DFT results

compound & symmetry & system & functional & magnetic moment [μ_B/atom] \\
\hline
Sr$_2$NiO$_3$Cl & P4/nmm, tetragonal & - & r2SCAN meta-GGA & 0.14 \\
ScHf2Fe9 & R-3m & -3% uniaxial strain along [0001] & vdW-DF2 & 0.90 \\
Fe$_2$Pd$_3$ & Cmcm, orthorhombic & spins parallel & HSE06 hybrid DFT & 1.50 \\
Cu2Cr3TaS8 & R-3m & spins up-up-down & GGA-PBEsol & 0.21 \\
PtFeCo$_6$ & Cmmm, orthorhombic & - & HSE06 hybrid DFT & 2.00 \\
CrNi$_3$ & Pmmm, orthorhombic & +0.5% biaxial strain in the (001) plane & r2SCAN meta-GGA & 0.58 \\
NpCuSe2 & P21/c & - & LDA+SOC & 0.89 \\
Co$_3$Ni$_4$ & R3, rhombohedral & +3% shear strain between [1-100] and [0001] & WC & 1.06 \\